* WTaS₂Se₂ (space group No. 156), In-for-W substitution (InW), 1-in-4 replacement: r²SCAN+D3(BJ) substitution energy 3.9 eV
* Zr₃Hf₄C₇ (space group No. 166): TM density of states within about 0.4 eV of the Fermi level 0.152 states/eV per atom
* ordered Zr₀.₆₂₅Ti₀.₃₇₅N (space group No. 10), neutral Ti vacancy (VTi) (site 3 of 3), 32-atom cell, μ_i = μ_i(pure element): HSE06 (remark: doubtful: it includes the strain energy of another functional's geometry) formation energy 3.3 eV
* Bi₂Ge₃O₉ (space group No. 176), Mg-for-Bi substitution (MgBi), 1-in-4 replacement: DD-r²SCANH calculated widest gap near the Fermi level 4.550 eV, calculated gap between filled and empty levels 0.314 eV, largest spin moment on one atom 0.149 μB